Computed values

When a-InGaZnO (In:Ga:Zn = 4:2:3) with one O atom replaced by N (O position, pre-defect bond distances (Å): 1.88 (Ga), 2.05 (Zn), 2.06 (Zn), 2.41 (In), EC − EF = 0, ref. ½N2 and ½O2) is calculated with HISS (remark: a learned potential made the glass; not checked against measurements, and a related check on crystals missed; a single hole may be bound too weakly; one site in one model), the energy of formation for charge state 0 is 4.86 eV.
When RhF adsorbed on Al/Rh-terminated RhAl(110) is calculated with rev-vdW-DF2 (remark: this method missed its lab check), the formation energy, ΔE_form, using solid Rh, HF gas and H2 gas as references is 0.75 eV.
When CH3C(O)CHCHCHC on Rh(211) is calculated with r²SCAN+rVV10//rev-vdW-DF2 (remark: the same calculation in rev-vdW-DF2 missed its lab check; the slab's lower magnetic state isn't used), the reaction energy to form it from the gases CH4, H2O and H2 is 5.00 eV.
We ran RPBE//rev-vdW-DF2 on CH3N/RuAl(100) (Al-terminated) (remark: the same calculation in rev-vdW-DF2 missed its lab check) and found that its reaction energy to form it from the gases CH4, NH3 and H2 is 1.37 eV.
When interstitial O in amorphous In-Zn oxide (In:Zn = 2:1) (at a site where it rests at charge 0 as a peroxide ion, with O bonded to Zn at 2.08 Å, In at 2.18 Å, In at 2.44 Å, and O bonded to In at 2.26 Å, In at 2.27 Å, Fermi level at the conduction band minimum, against ½O2) is calculated with HISS (remark: a learned potential made the glass; not checked against measurements, and a related check on crystals missed; one site in one model; includes a lasting rearrangement of the glass), the energy of formation for charge state -2 is -1.31 eV.
We ran optB88-vdW//rev-vdW-DF2 on SiH2 on Mo(321) (remark: the same calculation in rev-vdW-DF2 missed its lab check; some starts fell apart, so it may be short-lived) and found that its formation energy ΔEf with respect to gaseous SiH4 and H2 is -1.94 eV.
We ran r²SCAN+rVV10//rev-vdW-DF2 on SiH3SiH adsorbed at the Ni-terminated (100) face of δ-Ni2Si, with axes b < a < c (remark: the same calculation in rev-vdW-DF2 missed its lab check) and found that its formation energy ΔEf with respect to gaseous SiH4 and H2 is -2.69 eV.
When CH2CHCHC on Ir(111) is calculated with RPBE//rev-vdW-DF2 (remark: the same calculation in rev-vdW-DF2 missed its lab check), the formation energy ΔEf with respect to gaseous CH4 and H2 is 4.61 eV.
We ran HISS on Cl on O's site in amorphous Ga2O3 (at an O site originally bonded to Ga at 1.83 Å, Ga at 1.91 Å, Ga at 1.92 Å, Fermi level at the conduction band minimum, against ½Cl2 and ½O2) (remark: a learned potential made the glass; not checked against measurements; one site in one model) and found that its energy of formation for charge state +1 is 3.79 eV.
We ran optB88-vdW//rev-vdW-DF2 on BO* on the Si-terminated RhSi(011) surface (MnP structure type, axes b < a < c) (remark: the same calculation in rev-vdW-DF2 missed its lab check) and found that its reaction energy to form it from the gases BH3, H2O and H2 is -2.10 eV.
When tailed-C7 adsorbed on Ru(10-15) (tailed-C7: a ring of six bare carbon atoms with a seventh on it) is calculated with optB88-vdW//rev-vdW-DF2 (remark: the same calculation in rev-vdW-DF2 missed its lab check), the formation energy ΔEf with respect to gaseous CH4 and H2 is 10.68 eV.
When CH3CC adsorbed on Si-terminated PtSi(011) (axes b < a < c) is calculated with rev-vdW-DF2 (remark: this method missed its lab check), the formation energy ΔEf with respect to gaseous CH4 and H2 is 3.75 eV.
When Co(CH3C(O)CHC(CH2)O)(acac) adsorbed on Co(0001) (acac: acetylacetonate) is calculated with rev-vdW-DF2 (remark: this method missed its lab check), the formation energy w.r.t. Co(s) + CH4(g) + H2O(g) + H2(g) is 8.98 eV.
When low-density amorphous InGaZnO4 (5.24 g/cm³) containing one interstitial N2 molecule (site next to a void, relaxing at q = 0 to an N2 molecule with no N–metal bonds, Fermi level at the CBM, referenced to gas-phase N2) is calculated with HISS (remark: a learned potential made the glass; not checked against measurements; without dispersion; one site in one model), the energy of formation for charge state 0 is -0.03 eV.
When CCCHCC on the Sc/Si-terminated ScSi(010) surface (c < a < b setting) is calculated with rev-vdW-DF2 (remark: this method missed its lab check), the formation energy ΔEf with respect to gaseous CH4 and H2 is 7.59 eV.
When NH2 on Al/Ni-terminated NiAl(110) is calculated with r²SCAN+rVV10//rev-vdW-DF2 (remark: the same calculation in rev-vdW-DF2 missed its lab check), the formation energy ΔEf with respect to gaseous NH3 and H2 is -0.46 eV.
We ran r²SCAN+rVV10//rev-vdW-DF2 on Cu(CF3C(O)CC(CF3)O)(vtms) adsorbed on Cu(111) (vtms: vinyltrimethylsilane, SiC5H12) (remark: the same calculation in rev-vdW-DF2 missed its lab check; some starts fell apart, so it may be short-lived) and found that its formation energy (against Cu(s), CH4(g), SiH4(g), H2O(g), HF(g) and H2(g)) is 12.86 eV.
We ran HSE06 on amorphous indium gallium zinc oxide (In:Ga:Zn = 1:1:2 in atomic ratio) with interstitial hydrogen (9-site average, 1 In and 2 Zn neighboring the hydroxyl O, EF = EC, ½H2 reference) (remark: a learned potential made the glass; not checked against measurements) and found that its energy of formation for charge state +1 is -0.71 eV.
We ran HSE06 (relaxed in HSE06) on the N_O defect in a-Ga-Zn-O (Ga/Zn = 5/1) (relative to half a molecule each of N2 and O2, electron chemical potential at the CBM, O site originally bonded to Ga at 1.83, 1.84 and 1.92 Å) (remark: a learned potential made the glass; not checked against measurements, and a related check on crystals missed; one site in one model) and found that its energy of formation for charge state +1 is 6.79 eV, its energy of formation for charge state 0 is 4.78 eV and its energy of formation for charge state -1 is 2.73 eV.
We ran optB88-vdW//rev-vdW-DF2 on Cu(CH3C(CH2)CH3) adsorbed on Al-terminated θ-CuAl2(001) (remark: the same calculation in rev-vdW-DF2 missed its lab check) and found that its formation energy, ΔE_form, using solid Cu, CH4 gas and H2 gas as references is 2.65 eV.
We ran HISS on V_O near the m-ZrO2(001)/a-SiO2 interface (1.5 Å into the monoclinic ZrO2 from interface 1, at a site bonded to 3 Zr, Fermi level at the VBM of monoclinic ZrO2, against O2 molecules) (remark: one site in one model; not checked against measurements) and found that its formation energy for a defect charge of +1 is 2.38 eV, its formation energy for a defect charge of 0 is 7.01 eV, its formation energy for a defect charge of -1 is 12.51 eV and its formation energy for a defect charge of -2 is 18.97 eV.
When c-[CH(SiI)CHCHCHCH] adsorbed on NiSi2(111) with Si termination is calculated with optB88-vdW//rev-vdW-DF2 (remark: the same calculation in rev-vdW-DF2 missed its lab check), the formation energy with HI(g), SiH4(g), CH4(g) and H2(g) as reference species is 3.83 eV.
We ran HISS on missing O atom near the interface of amorphous Hf0.5Zr0.5O2 with amorphous SiO2 (site with 1 Si and 1 Zr neighbors in amorphous Hf0.5Zr0.5O2, 0.3 Å away from interface 1, electron chemical potential at the a-Hf0.5Zr0.5O2 VBM, with respect to O2 molecules) (remark: one site in one model; not checked against measurements) and found that its formation energy for a defect charge of +1 is 2.78 eV and its formation energy for a defect charge of 0 is 5.80 eV.
We ran r2SCAN on hydrogen interstitial near the heterointerface of an amorphous HfO2 film on amorphous SiO2 (z = 3.8 Å into a-HfO2 (z = 0 at interface 1), nearest bonded atoms 1 O at q = +1 and 3 Hf at q = -1, εF = ε_VBM of a-HfO2, μ set by molecular H2) (remark: one site in one model; not checked against measurements) and found that its formation energy for a defect charge of +1 is -2.74 eV, its formation energy for a defect charge of 0 is 2.34 eV and its formation energy for a defect charge of -1 is 3.49 eV.
When CNH/TiSi(210) (Si termination, lattice parameters b < c < a) is calculated with optB88-vdW//rev-vdW-DF2 (remark: the same calculation in rev-vdW-DF2 missed its lab check), the reaction energy to form it from the gases CH4, NH3 and H2 is 1.71 eV.
When Al(CH3)Cl on Al/Ir-terminated IrAl(110) is calculated with RPBE//rev-vdW-DF2 (remark: the same calculation in rev-vdW-DF2 missed its lab check), the formation energy w.r.t. Al(s) + CH4(g) + HCl(g) + H2(g) is -1.74 eV.
When CH3N(CH2)CH2CH2N(CH3)CH3 adsorbed on Al/Co-terminated CoAl(110) is calculated with optB88-vdW//rev-vdW-DF2 (remark: the same calculation in rev-vdW-DF2 missed its lab check), the reaction energy to form it from the gases CH4, NH3 and H2 is 4.71 eV.
We ran optB88-vdW//rev-vdW-DF2 on Ti(CH3NCH2)(N(CH3)2)2Cp adsorbed on Al-terminated Al3Ti(110) (remark: the same calculation in rev-vdW-DF2 missed its lab check) and found that its formation energy w.r.t. Ti(s) + CH4(g) + NH3(g) + H2(g) is 8.31 eV.
When the N_O defect in a-In-Zn-O (In/Zn = 1/2) (O site, original bond lengths Zn–O 2.00 Å, In–O 2.08 Å, Zn–O 2.09 Å, In–O 2.09 Å, EF at the CBM, referenced to ½N2 and ½O2) is calculated with HSE06 (relaxed in HSE06) (remark: a learned potential made the glass; not checked against measurements, and a related check on crystals missed; one site in one model; may include the glass's own relaxation; includes a lasting rearrangement of the glass), the energy of formation for charge state 0 is 4.65 eV.
When an N vacancy near the pseudomorphic Al0.5Ga0.5N/GaN(0001) interface (6.2 Å into the GaN from interface 2, the N face, (000-1), of GaN against Al0.5Ga0.5N, at a site bonded to 4 Ga, Fermi level at the VBM of GaN, against N2 molecules) is calculated with HISS (remark: one site in one model; not checked against measurements), the formation energy for a defect charge of +3 is -0.66 eV, the formation energy for a defect charge of +2 is 0.25 eV, the formation energy for a defect charge of +1 is 1.09 eV, the formation energy for a defect charge of 0 is 4.72 eV and the formation energy for a defect charge of -1 is 8.39 eV.
We ran RPBE//rev-vdW-DF2 on SiHCl2 on Si-terminated CoSi2(111) with 16.1 preadsorbed Si atoms per nm² (in-plane cell area 1.12 nm²) (remark: the same calculation in rev-vdW-DF2 missed its lab check on clean surfaces) and found that its reaction energy to form it from the gases HCl, SiH4 and H2 is -1.60 eV and its ΔE_ads relative to the clean surface (positive = weaker adsorption) is 0.14 eV.
When interstitial H near the interface of amorphous HfO2 on amorphous InGaZnO4 (0.3 Å into the amorphous HfO2 from interface 1, bonded to 1 O at charge +1, bonded to 1 In + 1 Zn at charge -1, Fermi level at the VBM of amorphous InGaZnO4, against H2 molecules) is calculated with HSE06 (remark: one site in one model; not checked against measurements), the formation energy for a defect charge of +1 is -3.34 eV and the formation energy for a defect charge of 0 is 2.80 eV.